{"compound": "TlIn2NpI6", "space_group": "R3", "method": "r²SCAN+U", "field gradient Vzz (Tl) [×10²¹ V/m²]": 2.81, "field gradient's asymmetry (Tl)": 0.00}
{"compound": "Ag3ScSb3Se8", "space_group": "R-3m", "method": "r2SCAN", "field gradient Vzz (Sc) [×10²¹ V/m²]": 0.22, "field gradient's asymmetry (Sc)": 0.00, "quadrupole coupling size (Sc) [MHz]": 1.19, "highest NQR line (Sc) [MHz]": 0.255, "field gradient Vzz (Sb) [×10²¹ V/m²]": 2.79, "field gradient's asymmetry (Sb)": 0.24}
{"compound": "ZrTi3As2P2", "space_group": "P3m1", "method": "r2SCAN", "field gradient Vzz (Zr) [×10²¹ V/m²]": -2.11, "field gradient's asymmetry (Zr)": 0.00, "quadrupole coupling size (Zr) [MHz]": 8.99, "highest NQR line (Zr) [MHz]": 2.70}
{"compound": "C2H5LiO2", "space_group": "Pbca", "method": "r²SCAN+rVV10", "field gradient Vzz (Li) [×10²¹ V/m²]": -0.183, "field gradient's asymmetry (Li)": 0.63, "quadrupole coupling size (Li) [MHz]": 0.177, "highest NQR line (Li) [MHz]": 0.094}
{"compound": "Pd6PtBi2", "space_group": "C2/m", "method": "r2SCAN", "field gradient Vzz (Bi) [×10²¹ V/m²]": -6.20, "field gradient's asymmetry (Bi)": 0.35, "quadrupole coupling size (Bi) [MHz]": 63.2, "highest NQR line (Bi) [MHz]": 10.4}
{"compound": "AgScO2", "space_group": "P6_3/mmc", "method": "r2SCAN", "field gradient Vzz (O) [×10²¹ V/m²]": 5.55, "field gradient's asymmetry (O)": 0.00, "quadrupole coupling size (O) [MHz]": 3.43, "highest NQR line (O) [MHz]": 1.03}
{"compound": "Ca2RhSnGe", "space_group": "C2/m", "method": "r2SCAN", "field gradient Vzz (Rh) [×10²¹ V/m²]": -4.87, "field gradient's asymmetry (Rh)": 0.53, "field gradient Vzz (Sn) [×10²¹ V/m²]": 12.0, "field gradient's asymmetry (Sn)": 0.20, "field gradient Vzz (Ge) [×10²¹ V/m²]": 10.7, "field gradient's asymmetry (Ge)": 0.67}
{"compound": "MnSe5", "space_group": "P2/m", "method": "r²SCAN+rVV10", "field gradient Vzz (Mn) [×10²¹ V/m²]": -1.02, "field gradient's asymmetry (Mn)": 0.59, "quadrupole coupling size (Mn) [MHz]": 8.11, "highest NQR line (Mn) [MHz]": 2.29}
{"compound": "Y2ZrCu", "space_group": "P4/mmm", "method": "r2SCAN", "field gradient Vzz (Y) [×10²¹ V/m²]": -3.09, "field gradient's asymmetry (Y)": 0.00, "field gradient Vzz (Zr) [×10²¹ V/m²]": 2.69, "field gradient's asymmetry (Zr)": 0.00, "quadrupole coupling size (Zr) [MHz]": 11.5, "highest NQR line (Zr) [MHz]": 3.44}
{"compound": "Cs2Fe2Br7", "space_group": "Cm", "method": "r²SCAN+U+rVV10", "field gradient Vzz (Cs) [×10²¹ V/m²]": -4.32, "field gradient's asymmetry (Cs)": 0.46, "quadrupole coupling size (Cs) [MHz]": 0.358, "highest NQR line (Cs) [MHz]": 0.075}
{"compound": "orthorhombic CsPbCl3", "space_group": "Pnma", "method": "r²SCAN+rVV10", "field gradient Vzz (Cs) [×10²¹ V/m²]": 2.84, "field gradient's asymmetry (Cs)": 0.51, "quadrupole coupling size (Cs) [MHz]": 0.236, "highest NQR line (Cs) [MHz]": 0.049, "field gradient Vzz (Pb) [×10²¹ V/m²]": 1.25, "field gradient's asymmetry (Pb)": 0.45}
{"compound": "BaIr2Zn2", "space_group": "I4/mmm", "method": "r2SCAN", "field gradient Vzz (Ba) [×10²¹ V/m²]": 3.71, "field gradient's asymmetry (Ba)": 0.00, "quadrupole coupling size (Ba) [MHz]": 21.2, "highest NQR line (Ba) [MHz]": 10.6, "field gradient Vzz (Zn) [×10²¹ V/m²]": 1.90, "field gradient's asymmetry (Zn)": 0.00}